Formula, Symmetry, System, Theory, Remark, Result
AuAlCl4, C2/m, at 1 GPa, GLLB-SC, -, mh* (harmonic average over directions) 2.576 m_e
HfSi3O8, "C2, #5", "+1.6% uniaxial strain along [001], other dimensions held", DFT-PBE, doubtful, mh* (harmonic average over directions) 2.071 m_e
B2NP, "P-6m2, #187", at 4.5 GPa, rSCAN, -, mh* (harmonic average over directions) 0.111 m_e
Ta3VO10, "Pm, #6", -, AM05, -, mh* (harmonic average over directions) 3.056 m_e
MgHf2O5, Cmcm, at 5 GPa, DFT-PBEsol, doubtful, mh* (harmonic average over directions) 0.996 m_e
Li2TaNbO6, R-3, "-3.6% uniaxial strain along [0001], other dimensions held", DFT-PBEsol, -, mh* (harmonic average over directions) 0.745 m_e; strain energy 13.07 meV/atom; uniaxial stress (tension positive) -10.52 GPa
RbBr, "Fm-3m, #225", on the lattice of KBr, DFT-PBE, -, mh* (harmonic average over directions) 1.183 m_e
BaSrPbZrO6, "F-43m, #216", -, DFT-PBEsol, doubtful, mh* (harmonic average over directions) 1.226 m_e
Sc4Se3Te3, -, ultrathin sheet, DFT (r2SCAN), -, mh* (harmonic average over directions) 0.262 m_e
Sn2TiGeS4Se4, "C2, #5", on the lattice of Sn2SiGeS4Se4, DFT (r2SCAN), -, mh* (harmonic average over directions) 0.803 m_e
TiSiC2, P63mc, -, DFT-PBEsol, -, mh* (harmonic average over directions) 0.738 m_e; VRH shear modulus G 76.10 GPa; Young's modulus (Voigt–Reuss–Hill average) 200.9 GPa; elastic stiffness c11 342.8 GPa; elastic stiffness c12 124.7 GPa
ZnSn2GeO4, Cm, at 8 GPa, SCAN, doubtful, mh* (harmonic average over directions) 1.713 m_e